With r²SCAN+rVV10, we obtain for Y5SiS4 (I4/m) a bulk modulus of 93 GPa.
With r2SCAN, we obtain for cadmium zinc oxide (Cd5ZnO6) (#12) a bulk modulus of 152 GPa.